tungstenite (WS2) (P63/mmc, No. 194), (C_S + N_S) complex, 2H polytype, at the measured lattice, charge -1, C3v symmetry, local vibrational mode: the highest of 4, 2-fold degenerate
functional: r2SCAN
ω_harm: 755 cm^-1
harmonic vibrational wavenumber (fewer displacements, as in the comparison of functionals): 757 cm^-1
harmonic vibrational wavenumber after ¹²C → ¹³C isotopic substitution of the defect's C: 726 cm^-1

Hf1 O4 Zr1 (Pc, No. 7), (C_O + Y_Hf) complex, polar orthorhombic phase, Hf and Zr in alternate (001) planes, charge +1, at a 3-fold site of O, C1 symmetry, local vibrational mode: the only one
functional: RPBE at r2SCAN's lattice
remark: its lab check passed, but had no case like this
ω_harm: 929 cm^-1

α-cristobalite SiO2(101) surface with 4.9 single silanol groups per nm², band of the Mo-C stretch of CH3 bonded to Mo (one mode per cell) at the reacting site after the step O-MoCl4* + AlMe3 → O-MoMeCl3* + AlMe2Cl (earlier: MoCl5 binds at O-H and loses Cl as HCl), cell area 1.6 nm²
functional: r2SCAN+rVV10
remark: such values missed their lab check in r2SCAN+rVV10; the product may have lower forms
harmonic vibrational wavenumber ν̃: 520 cm^-1
harmonic band position after H → D exchange: 449 cm^-1

OH-covered monoclinic HfO2(-111) (2.3 terminal OH nm⁻², 2.3 bridging OH nm⁻²), band of the bend of OH bonded to two Hf (mixed with the bend of CH bonded to two C and Hf; one mode per cell) at the reacting site after the step O-H* + HfCp2Cl2 → O-Hf(C5H5)2Cl* + HCl, cell area 1.3 nm²
functional: PBEsol
remark: such values missed their lab check in r2SCAN+rVV10; the product may have lower forms
harmonic vibrational wavenumber ν̃: 996 cm^-1

sinoite (Si2N2O), (Al_Si + C_N) complex, charge 0, C1 symmetry, local vibrational mode: the only one, in a phonon gap
functional: r2SCAN
remark: its lab check passed, but had no case like this
ω_harm: 848 cm^-1
harmonic vibrational wavenumber after ¹²C → ¹³C isotopic substitution of the defect's C: 825 cm^-1

bixbyite In2O3 (Ia-3), Si on In's site next to Ti on In's site, charge +2, C1 symmetry, local vibrational mode: the 3rd highest of 5 found about its light atoms
functional: PBEsol at r2SCAN's lattice
remark: its lab check passed, but had no case like this
ω_harm: 707 cm^-1

zinc blende GaAs, (B_Ga + Cu_Ga) complex, charge -2, Cs symmetry, local vibrational mode: the highest of 3
functional: r2SCAN
ω_harm: 514 cm^-1
ω_harm (64-site cell, 1 k-point): 524 cm^-1
mode wavenumber in the harmonic approximation (defect B as B-10 rather than B-11): 537 cm^-1

zincite (ZnO), (Al_Zn + Cu_Zn) complex, charge 0, C1 symmetry, local vibrational mode: the 3rd highest of 7
functional: HSE06 at r2SCAN's lattice
remark: its lab check passed, but had no case like this; the structure may be metastable in r2SCAN
ω_harm: 677 cm^-1